Compound	System	Theory	Remark	Result
Au_1 on Zn(0001)	-	transition-state theory on PBEsol with r2SCAN+rVV10's prefactor	the same calculation in r2SCAN+rVV10 missed its lab check on barriers; the prefactor is assumed, and may be tenfold off	exchange rate per path with a surface atom at 25 °C 44 s⁻¹; exchange rate per path with a surface atom at 100 °C 5500 s⁻¹; exchange rate per path with a surface atom at 250 °C 1.4e+06 s⁻¹; exchange rate per path with a surface atom at 400 °C 2.9e+07 s⁻¹
amorphous In-Ga oxide (In:Ga = 2:1)	In atom (bonded to 5 O at 2.05 to 2.27 Å), defect-free, quenched sample 8	LAK on r2SCAN geometries	such values missed their lab check, which had only other elements; a learned potential made the glass	quadrupole coupling constant C_Q of ¹¹⁵In -185 MHz
interstitial H atom near the interface of In₀.₅Ga₀.₅As strained in-plane to InP(001)	7.0 Å into InP from interface 1, bonded to 1 P in charge state +1 and to 1 In in charge state -1	TASK	one site in one model; its depth differs with its charge; the same calculation in HSE06 missed its lab check	ε(+1/-1) − E_VBM, In₀.₅Ga₀.₅As 0.75 eV
Ge	complex formed by a substitutional arsenic impurity and a substitutional sulfur impurity, at the measured lattice, charge +1, C3v symmetry, local vibrational mode: the only one, 2-fold degenerate	r2SCAN	-	kinetic energy distribution (KED) fraction for the S atom in the defect 0.65; fraction of the mode's kinetic energy on a Ge atom 2.38 Å from the defect's S atom (largest fraction among 3 such atoms) 0.07; fraction of the mode's kinetic energy on a Ge atom 2.38 Å from the defect's S atom (2nd largest fraction among 3 such atoms) 0.07; 3rd highest kinetic energy distribution (KED) fraction among the 3 germanium atoms 2.38 Å from the defect's sulfur 0.07
a-Ru₃₀Al₄₅C₂₅	melt-quench model	PBEsol	some light atoms bonded to each other; not fully relaxed; a learned potential made the glass	N(EF) 0.33 states/(eV atom)
monoclinic HfO₂(001), aminated, with areal densities of 3.8 nm⁻² bridging NH₂ and 3.8 nm⁻² bridging OH	one impact of a neutral 25 eV Ar atom, 0° incidence, aim 0.1 Å from the highest Hf atom, line of flight 1.90 Å from H at +1.2 Å and 1.82 Å from N at +0.4 Å relative to the top, T_slab = 0 K	r2SCAN molecular dynamics	not checked against measurements; one trajectory, not a mean	E_kin(reflected Ar) 12.45 eV; fraction of incident energy retained by the reflected Ar 49.8 %; outgoing angle of the reflected argon atom with respect to the surface normal 39 °; angle between the incident and final velocities of the scattered Ar 141 °
Mo(CH2CHCH2)Cp(CO)2 adsorbed on Mo(110) precovered with 9.1 CO per nm²	surface cell area 1.75 nm²	RPBE//rev-vdW-DF2	the same calculation in rev-vdW-DF2 missed its lab check on clean surfaces	energy of adsorption (negative = exothermic) 1.27 eV
substitutional Ga on the Si site near the interface of SiO₂ on the polar faces of GaN	2.0 Å into the amorphous SiO2 from interface 1, the Ga face, (0001), of GaN against SiO2, at a site bonded to 4 O, Fermi level at the VBM of GaN, against α-Ga and Si	HSE06	one site in one model; a hybrid's energy for a metal is a doubtful reference; not checked against measurements	formation energy of the +1 charge state 4.87 eV; formation energy of the 0 charge state 5.34 eV; formation energy of the -1 charge state 6.30 eV